Formula & Case & Theory & Vacuum-referenced highest occupied level of the unreacted slab [eV] & pre-reaction slab LUMO (vs. vacuum) [eV] & out-of-plane dipole moment change per cell from the starting surface to the transition state (outward positive) [e Å] \\
\hline
hydroxylated α-Al$_2$O$_3$(0001) with 15.3 bridging OH per nm² & reaction O-H* + Al2Cl6 → O-Al2Cl5* + HCl (first ligand exchange), 1.37 nm² cell & r²SCAN+rVV10 & -5.57 & -0.60 & -1.71 \\